Calculations on K<sub>3</sub>ScH<sub>2</sub>F<sub>4</sub> (C2/m, no. 12) with PBEsol (remark: doubtful) yield a reciprocal of the direction-averaged inverse hole effective mass of 1.896 m₀. With rev-vdW-DF2, we obtain for Pb<sub>5</sub>SnSe<sub>6</sub> (Amm2, no. 38) (remark: doubtful) a reciprocal of the direction-averaged inverse hole effective mass of 0.168 m₀. Calculations on a two-dimensional crystal of SnGe<sub>5</sub>S<sub>4</sub>Se<sub>8</sub> with r2SCAN+D3(BJ) yield a reciprocal of the direction-averaged inverse hole effective mass of 0.357 m₀. With mTASK, we obtain for SrCaZnN<sub>2</sub> (I4mm, no. 107) (remark: doubtful) a reciprocal of the direction-averaged inverse hole effective mass of 0.881 m₀. Calculations on Mg<sub>2</sub>SeI<sub>2</sub> (P-3m1, no. 164) with SCAN+rVV10 yield a reciprocal of the direction-averaged inverse hole effective mass of 0.574 m₀. Calculations on Sr3PbO5 (P-43m) with r2SCAN yield a reciprocal of the direction-averaged inverse hole effective mass of 1.568 m₀. Calculations on P2Se3 (P21/c) with rev-vdW-DF2 (remark: doubtful: it relaxed to a cell whose proportions differ from the given one's by over 8%) yield a reciprocal of the direction-averaged inverse hole effective mass of 0.779 m₀. Calculations on a sheet of Sb6S4Te5 (Cm) (1 layer) with LDA yield a reciprocal of the direction-averaged inverse hole effective mass of 0.515 m₀. With r2SCAN, we obtain for Cs<sub>2</sub>FeF<sub>4</sub> (I4/mmm, no. 139) (remark: doubtful) a reciprocal of the direction-averaged inverse hole effective mass of 4.614 m₀. Calculations on a two-dimensional crystal of CaPS<sub>3</sub> (R-3, no. 148) (layer count 1) with r2SCAN+D4 yield a reciprocal of the direction-averaged inverse hole effective mass of 1.976 m₀. With PBEsol, we obtain for NbV3O10 (P1) a reciprocal of the direction-averaged inverse hole effective mass of 2.933 m₀ and a Nb<sub>2</sub>O<sub>5</sub>–V<sub>2</sub>O<sub>5</sub> mixing energy (C2/c endmembers as reference) of 4.952 meV per atom. Calculations on CaBiO<sub>2</sub>I (Cmcm, no. 63) with r2SCAN+rVV10 yield a reciprocal of the direction-averaged inverse hole effective mass of 1.464 m₀. With LDA, we obtain for PbCd<sub>3</sub>Se<sub>2</sub>Te<sub>2</sub> (Amm2, no. 38) a reciprocal of the direction-averaged inverse hole effective mass of 0.653 m₀. Calculations on ScNbO<sub>4</sub> (C2/m, no. 12) with MS-B86bl yield a reciprocal of the direction-averaged inverse hole effective mass of 5.949 m₀. Calculations on Cr2Se2ClI (Pmm2) with r2SCAN+rVV10 yield a reciprocal of the direction-averaged inverse hole effective mass of 0.394 m₀ and a largest local magnetic moment (spin contribution) of 3.014 μ_B. With PBEsol, we obtain for a two-dimensional crystal of Sn<sub>3</sub>S<sub>2</sub>Se<sub>4</sub> a reciprocal of the direction-averaged inverse hole effective mass of 0.397 m₀. Calculations on Cs<sub>3</sub>RbTl<sub>2</sub>Cl<sub>10</sub> (Pmm2, no. 25) with optB88-vdW (remark: doubtful) yield a reciprocal of the direction-averaged inverse hole effective mass of 2.291 m₀. Calculations on CsYCdBr<sub>6</sub> (P312, no. 149) with r2SCAN (remark: doubtful) yield a reciprocal of the direction-averaged inverse hole effective mass of 4.114 m₀. Calculations on Co<sub>4</sub>Se<sub>4</sub>Br<sub>3</sub>Cl (P1, no. 1) with r2SCAN+rVV10 (remark: doubtful) yield a reciprocal of the direction-averaged inverse hole effective mass of 2.243 m₀. With rVV10, we obtain for FrICl2 (R-3m, no. 166) a reciprocal of the direction-averaged inverse hole effective mass of 1.651 m₀. With HSE06, we obtain for Ca3SiS (Imma) a reciprocal of the direction-averaged inverse hole effective mass of 0.668 m₀. Calculations on Mg<sub>4</sub>SiGeSe<sub>8</sub> (F-43m, no. 216) with HSE06 (remark: doubtful) yield a reciprocal of the direction-averaged inverse hole effective mass of 0.242 m₀. With LDA, we obtain for Cs2I3BrF2 (I4mm) a reciprocal of the direction-averaged inverse hole effective mass of 1.254 m₀ and a CsI<sub>2</sub>F–CsBr<sub>2</sub>F mixing energy (P4/mmm endmembers as reference) of -12.36 meV per atom. Calculations on CsRbCaCl<sub>4</sub> (I4mm, no. 107) with r2SCAN yield a reciprocal of the direction-averaged inverse hole effective mass of 2.981 m₀.